gas-phase dissociative ionization e⁻ + ScEt2(NH2) → ScEt2 + NH2⁺ + 2 e⁻ by CCSD(T)//ωB97X-D3(BJ) (remark: not checked against measurements) -> thermochemical threshold energy at 0 K 15.72 eV
gas-phase formation of TiHCl3 and Al(CH3)3 from Ti(CH3)Cl3 and AlH(CH3)2 via ligand exchange by r2SCAN-D4//ωB97X-D3(BJ) (remark: not checked against measurements) -> reaction enthalpy at 298 K 21.3 kJ/mol
reaction MoH2Cp2(g) + 16 N2H4(g) → Mo(s) + 10 HCN(g) + 22 NH3(g) by RPBE//rev-vdW-DF2 (remark: this method missed its lab check, putting depositions too far uphill) -> electronic reaction energy -13.32 eV, reaction free energy with each gas at 1 bar (200 °C) -26.01 eV, reaction free energy with each gas at 1 bar (300 °C) -28.35 eV, reaction free energy with each gas at 1 bar (400 °C) -30.70 eV
CuAu-type GaInAs2, pair made of substitutional Zn on the Ga site and substitutional Te on the As site, alloy with ordered site occupancies, energetically preferred defect structure taken separately for each charge by r²SCAN (remark: not checked against measurements) -> relaxation volume (charge 0) 11.9 Å³, slope of the formation energy with tensile biaxial strain in the (001) plane (charge 0) -56 meV/%, slope of the formation energy with tensile strain under uniaxial stress along [100] of the tetragonal cell (charge 0, minimum over orientations) -34 meV/%, slope of the formation energy with tensile strain under uniaxial stress along [100] of the tetragonal cell (charge 0, maximum over orientations) -21 meV/%